{"compound": "reaction Sn(SH)₄(g) → Sn(SH)₃(g) + SH(g)", "method": "ωB97M-V//ωB97X-D3(BJ)", "remark": "not checked against measurements", "dissociation energy at 0 K [eV]": 2.89}